First-principles data

We ran r²SCAN+rVV10 on tetragonal Hf2Cu [I4/mcm] and found that its total magnetic moment per atom is 0.00 μB per atom.